Formula  Space group  System  Functional  Remark  Result
A15 Nb3Ga  -  r2SCAN structure  LAK + Boltzmann transport with a constant mean free path  the same calculation in r2SCAN missed its lab check; the lattice has imaginary phonons at 295 K in one or more functionals; the mean Hall coefficient's sign depends on the scattering that is assumed  weak-field ordinary Hall coefficient at 295 K -0.832 ×10⁻¹⁰ m³/C
amorphous oxide with a metal composition of In:Ga:Zn = 5:1:6  -  O atom (bonded to 2 In and 1 Zn; to 2 In, 1 Ga and 1 Zn without the defect; 2.67 Å from the defect) at an O vacancy holding one H (charge -1; as H on metal; the missing O was bonded to 1 In, 1 Ga and 2 Zn; nearest metals Zn at 2.0 Å, In at 2.1 Å, Zn at 2.3 Å, Ga at 2.4 Å and Zn at 2.9 Å)  r²SCAN  not checked against measurements; a learned potential made the glass; it may ionize in a larger cell; metals trap two of the electrons, and in HSE06 such forms are almost never as stable as charge +1; without the cell's charged background, about 0.2 eV higher per unit of positive charge; with the core hole its sign may differ  initial-state ΔBE(O 1s) vs. the O mean in the defect-free film -0.33 eV; ΔE_B(O 1s, initial state) with respect to the same site in the defect-free cell -0.42 eV
C substituting for Si at the coincidence interface of tetragonal MoSi2(110) with Si-terminated 3C-SiC(111)  -  one solute atom per 0.71 nm², matched at 4:9 surface cells, rotated by 0.1°, SiC strained by -2% and -2.3%  GGA-PBEsol  the same calculation in r2SCAN missed its lab check; an idealized interface, with no sites tried inside the SiC; a lower, rearranged form isn't counted  free-surface minus interface segregation energy per solute atom (Rice-Wang, negative = embrittling), with the solute on the MoSi2 fracture surface 0.06 eV
gas-phase reaction NbMeCl4 → NbCl4 + Me  -  -  ωB97M-V//PBE0-D3(BJ)  not checked against measurements  bond dissociation energy at 298 K (as an enthalpy) 155.5 kJ/mol; free energy change ΔG for the reaction at 298 K, 1 bar 109 kJ/mol; free energy change ΔG for the reaction at 500 K, 1 bar 76 kJ/mol; free energy change ΔG for the reaction at 700 K, 1 bar 45 kJ/mol
Ti2AlN  P6_3/mmc  vacancy-mediated Mo diffusion, on Al's site, paired with a vacancy of Al  optB86b-vdW on r²SCAN geometries  not checked against measurements  binding energy of the solute–vacancy pair (positive values mean binding) 0.01 eV
the reaction MoO(CH2CHCHCH2)* → Mo(CH2CHCHCH2)* + O* on Mo(110)  -  -  rev-vdW-DF2  this method puts whole depositions too far uphill; close to its periodic image, so may depend on the cell's size  energy change of the surface reaction, each species adsorbed on its own -0.01 eV
beta-Si3N4  P6_3/m  Er_Si, charge -1, no free-carrier scattering, averaged over directions  PBEsol (partly with r²SCAN force constants) + T-matrix and Boltzmann transport  the same calculation in r2SCAN missed its lab check on dopants that give free carriers; the defect's scattering is probably a little low; this method makes the pure crystal's conductivity far too high; a defect's relative effect may be much too large  n_defect for a 10% reduction in κ_L at 300 K 1.6e+18 per cm³; n_defect for a 50% reduction in κ_L at 300 K 2.4e+19 per cm³
indium gallium oxide (amorphous, 3 In per 1 Ga)  -  O atom (neighbours In at 2.02 Å (which has 4 O), In at 2.06 Å (6 O), In at 2.22 Å (6 O); 3.05 Å from the defect) at an O vacancy holding one H (charge +1; as H on metal; the missing O was bonded to 3 In and 1 Ga; nearest metals Ga at 1.8 Å, In at 2.3 Å, In at 2.4 Å, In at 2.8 Å and In at 3.7 Å)  LAK ΔSCF on r²SCAN geometries  not checked against measurements; a learned potential made the glass; without the cell's charged background, about 0.2 eV higher per unit of positive charge  O 1s core-level binding energy shift relative to the O average in the defect-free film 0.35 eV
W(110) (clean surface)  -  reaction [C2H3O2]* + MoOF4 → F* + [C2H3O2]MoOF3* at a full inhibitor layer of acetic acid (bound by AcOH → C2H3O2* + ½ H2; 7.4 per nm²), 1.48 nm² cell, gas at 10 Pa  transition-state theory on optB88-vdW//r²SCAN+rVV10  not checked against measurements; a higher saddle may lie on the way; each molecule is taken to wait as the bound ion; from a constrained structure, not a true saddle; the adsorbed precursor is ionized, so this holds only at about one per cell; the product can fall back, so it assumes a further step that takes 1 s; with estimated vibrations  log₁₀ of the net reaction rate per surface site (s⁻¹) at 250 °C, side reactions ignored -16.5; log₁₀ of the net reaction rate per surface site (s⁻¹) at 400 °C, side reactions ignored -15.3; log₁₀ of the net reaction rate per surface site (s⁻¹) at 550 °C, side reactions ignored -15.0
gas-phase dissociative electron attachment e⁻ + Si(vinyl)F → SiF⁻ + C2H3  -  -  ωB97M-V//ωB97X-D3(BJ)  not checked against measurements  0 K thermochemical threshold energy 2.98 eV
(CH3)3CNH2 adsorbate on TaSi2(10-12), Si-terminated  -  -  optB88-vdW//rev-vdW-DF2  the same calculation in rev-vdW-DF2 missed its lab check  E_ad (negative = bound) -1.20 eV; formation energy referenced to gas-phase CH4, NH3 and H2 1.40 eV
clean (100)-oriented TiN surface  -  Ru atom (bonded to 7 C) of intact adsorbed tricarbonyl(2,3-dimethylbutadiene)ruthenium, coverage 0.86 per nm²  r²SCAN+rVV10  -  length of the shortest ruthenium–carbon bond 1.88 Å; length of the longest ruthenium–carbon bond 2.24 Å; z − z(top heavy atom of the adsorbate-free surface) 3.2 Å
4H-SiC  -  V_Si-H_i associate, 4H polytype, charge -2, spin 1/2, on the quasi-cubic site of Si, about C1 symmetry, nucleus: Si with 4 C at 1.83 to 1.90 Å, 1.83 Å from the atom with the most spin, the lower in isotropic coupling's size of 2 such  PBEsol on HSE06 geometries  -  Voronoi atomic spin population ρ 0.012 electrons
amorphous Al2O3 surface with an OH density of 7.2 nm⁻²  -  bis(cyclopentadienyl)dihydridomolybdenum adsorbed on a full inhibitor layer of acetic acid (bound by AcOH + OH* → C2H3O2* + H2O; 5.4 per nm²), 1.11 nm² cell  transition-state theory on HSE06-D3(BJ)//r²SCAN+rVV10  not checked against measurements; one patch of a glass that a learned potential made; the reference layer relaxed to a lower form; the slab has a lower form; with estimated vibrations  Arrhenius activation energy of molecular desorption at 250 °C 0.54 eV; log10 of the rate coefficient for molecular desorption in s⁻¹ at 150 °C 10.6; log10 of the rate coefficient for molecular desorption in s⁻¹ at 250 °C 11.8; log10 of the rate coefficient for molecular desorption in s⁻¹ at 350 °C 12.7
ZnO  P63mc  I2 stacking fault on (0001), under 2% tensile biaxial strain in the plane  PBEsol on r²SCAN geometries  not checked against measurements  fault energy per unit area 82.4 mJ/m²
monoclinic HfO2  P2_1/c  Cu_Hf, net spin 2 μB at charge -1 and 1 μB at charge -2, in a metastable form at charge -1  HSE  -  E(-1/-2) - E_VBM 1.29 eV; E_CBM - E(-1/-2) 4.43 eV
α-cristobalite SiO2(101) surface with a single-silanol density of 4.9 nm⁻²  -  reaction O-Si(OEt)3* → O-Si(OH)(OEt)2* + CH2=CH2 (alkene elimination; following O-H* + Si(OEt)4 → O-Si(OEt)3* + EtOH; the grafted Si is bonded to one O of the surface), 1.63 nm² cell  transition-state theory on ωB97M-V//r²SCAN+rVV10  not checked against measurements  base-10 logarithm of the barrier-crossing rate constant in s⁻¹ at 100 °C -17.5; base-10 logarithm of the barrier-crossing rate constant in s⁻¹ at 200 °C -11.1; base-10 logarithm of the barrier-crossing rate constant in s⁻¹ at 300 °C -6.9; base-10 logarithm of the barrier-crossing rate constant in s⁻¹ at 400 °C -4.0
substitutional Br on the Se site in freestanding 1T-ZrSe2 monolayer  -  -  rev-vdW-DF2  a shallow level, mostly set by the cell's size; depends on the cell's size; such values missed their lab check  E(+1/0) - E_VBM 0.30 eV; E_CBM - E(+1/0) 0.16 eV; (+1/0) transition level referenced to vacuum -5.46 eV
interfacial Si dangling bond (C₃ back-bonds) at nitrided SiO2 on polar 4H-SiC  -  0.7 Å into the 4H-SiC from interface 1, the Si face, (0001), of 4H-SiC against nitrided SiO2, total charge 0, reaction: Si• + H2 → Si-H + H  RPBE  one path at one site in one model; a doubtful saddle; no saddle lies above both ends; the same calculation in HSE06 missed its lab check  activation energy of the forward reaction 0.73 eV
Si0.75Ge0.25 (001) 2x1, clean, fully strained to Si, in-plane strain −1.0%  -  reaction GeH4(g) → GeH3* + H* (dissociative adsorption) at the two atoms of one dimer (bare Ge and bare Ge), 2.36 nm² cell  HSE06-D3(BJ)//r²SCAN+rVV10  r2SCAN+rVV10 missed its lab check on barriers; one random arrangement of the alloy  activation energy from the adsorbed state 0.74 eV; TS energy vs. separated reactants 0.20 eV; reverse reaction barrier 2.01 eV; overall reaction barrier, maximum energy rise from any state to a subsequent state 0.74 eV
free pair of neutral sodium and zirconium atoms  -  lowest electronic state found, spin-unrestricted  scalar-relativistic Hartree-Fock  unlike r2SCAN's  excess of α over β electrons at an interatomic distance of 1.1 Å 3
β-Ga2O3 (-312) twin boundary  -  -  r²SCAN  a lower structure may exist  radius of the largest interstitial hole, to the nearest nucleus 2.12 Å
gas-phase reaction GeMe3Br → GeMe2Br + Me  -  -  a collision-limit estimate on ωB97M(2)//PBE0-D3(BJ)  not checked against measurements  log10 of the upper limit to the high-pressure-limit rate constant (s⁻¹) at 200 °C -18.6; log10 of the upper limit to the high-pressure-limit rate constant (s⁻¹) at 300 °C -12.0; log10 of the upper limit to the high-pressure-limit rate constant (s⁻¹) at 400 °C -7.5
gas-phase dissociation SiF2(SMe)⁻ → SiF(SMe)⁻ + F  -  -  ωB97M-V//ωB97X-D3(BJ)  not checked against measurements  E_diss at 0 K 6.36 eV